Simulation summary

Task: estimate the r²SCAN result for tantalum at the barium position in trigonal barium silicide (1 in 9).
Answer: density of states within about 0.4 eV of the Fermi energy 0.399 states/eV per atom

Q: What does HISS give for Ti2Se3 (P21/m) (remark: doubtful: the average over energy may be far from the value at the Fermi level itself, and can even change the other way)?
A: The density of states within about 0.4 eV of the Fermi energy is 0.117 states/eV per atom.

Q: What does GGA-PBEsol give for Sn2GeSi (Ama2)?
A: The density of states within about 0.4 eV of the Fermi energy is 0.159 states/eV per atom.

Q: What does SOGGA give for Fe3Co4 (R3m)?
A: The density of states within about 0.4 eV of the Fermi energy is 1.053 states/eV per atom, the degree of spin polarisation around EF is -62.66 % and the largest single-site spin moment (m_max) is 2.612 μ_B.

Task: estimate the WC result for the neutral gold vacancy in LaAuGa5 (P4/mmm) (28-atom cell).
Answer: density of states within about 0.4 eV of the Fermi energy 0.437 states/eV per atom

Task: estimate the HISS result for aluminum at the silicon position in Rh3Si (I4/mcm) (1 in 8).
Answer: density of states within about 0.4 eV of the Fermi energy 0.534 states/eV per atom

Task: estimate the TM result for the neutral niobium vacancy in ZrNbCo4 (F-43m) (24-atom cell).
Answer: density of states within about 0.4 eV of the Fermi energy 1.231 states/eV per atom, degree of spin polarisation around EF -26.70 %, M_tot per cell 13.21 μ_B and largest single-site spin moment (m_max) 1.305 μ_B

Q: What does rVV10 give for In substituting for Sn (next to 6 Se) in Sn2Pt3S3Se7 (P3m1) (1 in 6)?
A: The density of states within about 0.4 eV of the Fermi energy is 0.215 states/eV per atom.

Q: What does HSE give for Nb4BSi (P4/mcc)?
A: The density of states within about 0.4 eV of the Fermi energy is 0.356 states/eV per atom.

Task: estimate the r²SCAN result for neutral boron at an interstitial site in Sr2AuIn7 (P4mm) (30-atom cell).
Answer: density of states within about 0.4 eV of the Fermi energy 0.288 states/eV per atom

Q: What does HISS give for In3SbSe2 (I4/mmm) (remark: doubtful)?
A: The density of states within about 0.4 eV of the Fermi energy is 0.230 states/eV per atom.

Task: estimate the r²SCAN result for arsenic at the silicon position in SrAg2GeSi (I4mm) (1 in 5).
Answer: density of states within about 0.4 eV of the Fermi energy 0.281 states/eV per atom

Task: estimate the optPBE-vdW result for D019 WCo3 (P63/mmc).
Answer: density of states within about 0.4 eV of the Fermi energy 0.866 states/eV per atom, degree of spin polarisation around EF -6.40 % and largest single-site spin moment (m_max) 0.361 μ_B

Task: estimate the r2SCAN+SOC result for lithium at the gold position in Zr3Au (P4/mmm) (1 in 8).
Answer: density of states within about 0.4 eV of the Fermi energy 0.822 states/eV per atom

Q: What does r²SCAN give for chlorine at the sulfur position in HfZrCS (P63mc) (1 in 8)?
A: The density of states within about 0.4 eV of the Fermi energy is 0.249 states/eV per atom.

Q: What does mBEEF give for Mo substituting for Zr (site 3 of 3) in Zr5C3N2 (C2/m) (1 in 15)?
A: The density of states within about 0.4 eV of the Fermi energy is 0.242 states/eV per atom.

Q: What does BEEF-vdW give for a neutral silicon-on-molybdenum antisite in Ta3MoSi2 (Fmm2) (36-atom cell)?
A: The density of states within about 0.4 eV of the Fermi energy is 0.659 states/eV per atom.

Q: What does r²SCAN give for CaMg2LaAg4 (R-3m)?
A: The density of states within about 0.4 eV of the Fermi energy is 0.539 states/eV per atom.

Task: estimate the optB86b-vdW result for LiBa3Nb2O9 (P-3m1).
Answer: density of states within about 0.4 eV of the Fermi energy 0.676 states/eV per atom

Task: estimate the r²SCAN result for Nb5As4 (I4/m).
Answer: density of states within about 0.4 eV of the Fermi energy 0.408 states/eV per atom

Q: What does GGA-PBEsol give for copper at the aluminum position in PdAl (P213) (1 in 16)?
A: The density of states within about 0.4 eV of the Fermi energy is 0.335 states/eV per atom.

Task: estimate the GGA-PBEsol result for zinc at the silicon position in Ir2Si (Pnma) (1 in 8).
Answer: density of states within about 0.4 eV of the Fermi energy 0.485 states/eV per atom

Q: What does HSE give for ruthenium at the iridium position in Ti2IrSi2 (C2/m) (1 in 6)?
A: The density of states within about 0.4 eV of the Fermi energy is 0.459 states/eV per atom.

Task: estimate the HISS result for a neutral Al-on-Zn antisite in PtZn2Al (P63/mmc) (32-atom cell).
Answer: density of states within about 0.4 eV of the Fermi energy 0.172 states/eV per atom

Task: estimate the HSE result for Cu substituting for Co in CoPtNi2Al2 (P4mm) (1 in 4).
Answer: density of states within about 0.4 eV of the Fermi energy 0.323 states/eV per atom, degree of spin polarisation around EF -5.05 %, M_tot per cell 6.39 μ_B and largest single-site spin moment (m_max) 1.963 μ_B

Q: What does r2SCAN+SOC give for gallium at the aluminum position in MgY2Al (P4/mmm) (1 in 8)?
A: The density of states within about 0.4 eV of the Fermi energy is 0.657 states/eV per atom.

Task: estimate the rVV10 result for Zr2SeTe3 (P-3m1).
Answer: density of states within about 0.4 eV of the Fermi energy 0.297 states/eV per atom, G_VRH 18.84 GPa, VRH Young's modulus 46.56 GPa, second-order elastic constant C11 72.95 GPa, second-order elastic constant C12 16.72 GPa and second-order elastic constant C13 13.76 GPa

Q: What does HSE give for oxygen at the phosphorus position in AgCu5P (P4/mmm) (1 in 4)?
A: The density of states within about 0.4 eV of the Fermi energy is 0.217 states/eV per atom.

Q: What does BLYP give for Mg3RhPt2 (P-3m1)?
A: The density of states within about 0.4 eV of the Fermi energy is 0.240 states/eV per atom.

Q: What does DFT-LDA give for Mg6RhAg (C2/m)?
A: The density of states within about 0.4 eV of the Fermi energy is 0.339 states/eV per atom.

Q: What does r2SCAN+rVV10 give for LaPdGeP (P4/nmm)?
A: The density of states within about 0.4 eV of the Fermi energy is 0.458 states/eV per atom.

Task: estimate the DFT-LDA result for MgAl3Sc2Cd2 (Immm).
Answer: density of states within about 0.4 eV of the Fermi energy 0.493 states/eV per atom